Compound & System & Functional & Remark & Result \\
\hline
5-layer stack of WSe2 in AbA CaC AcA CaC AcA stacking & stacking sequence read from the bottom up, capital letters denote anions & HSE06-D3(BJ) on r2SCAN+rVV10 geometries & not checked against measurements & change in electrostatic potential from the bottom vacuum to the top vacuum 44.9 mV; out-of-plane dipole moment per unit area P_2D (positive upward) 0.398 pC/m \\
a bilayer of MoSSe (Se-Mo-S from the bottom) on WSe2 in AbA AbA stacking & sites lettered from the bottom, anions in capitals, strained to a common lattice & HSE06-D3(BJ) on r2SCAN+rVV10 geometries & not checked against measurements & change in electrostatic potential from the bottom vacuum to the top vacuum -777.6 mV \\